Computed values

SnGeSi2O8 (P2/m) by LDA (remark: doubtful: it includes the strain energy of another functional's geometry) => formation energy -2.4 eV/atom
ilmenite-type ZnGeO3 (R-3), at 4.5 GPa by PET-OMAD-S (machine-learned potential) => volume per atom 10 Å^3/atom
Na2MnF6 (Fm-3m) by PBEsol => volume per atom 12 Å^3/atom
w-boron nitride (P63mc) by PET-OMat-S (machine-learned potential) => min. optical phonon freq. at Γ (imag. as negative) 457.3 cm⁻¹
Pb3Ge2Sn (P3m1) by PBEsol => average DOS within approximately ±0.2 eV of the Fermi level 0.196 states/eV per atom
ordered Mo0.25W0.75 (Ama2) by r²SCAN+SOC (remark: doubtful: it includes the strain energy of another functional's geometry) => formation energy 0.1 eV/atom
ZnGe2HfO5 (P3m1) by HSE06@PBE (remark: doubtful: the step to a band edge, which was taken from another method's bands, may not hold here) => calculated band-gap energy 2.0 eV
TiNbWN3 (Imm2) by PBE => ρ_calc 9.927 g/cm^3, mean distance to the closest neighbouring atom 2.127 Å, lattice parameter a 3.023 Å, unit cell dimension b 4.330 Å, lattice parameter c 9.369 Å, average distance from the W site to its 6 nearest neighbors 2.188 Å
Ba2SnTiO6 (Amm2), -0.5% (001) biaxial strain by rigid-ion Morse (force field) (remark: doubtful) => E(ε) − E(0) 0.688 meV/atom, mean in-plane normal stress in the tension-positive convention -1.660 GPa
TaSi3C4 (P3m1) by SevenNet-0 (machine-learned potential) => formation energy -0.2 eV/atom
LaLuTa2O8 (P2), on the lattice of YLuTa2O8 by mBJ => CBM effective mass 2.76 m₀
ordered Mg0.75Cd0.25O (Pm-3m), under 3 GPa by CHGNet 0.3.0 (machine-learned potential) => volume per atom 11 Å^3/atom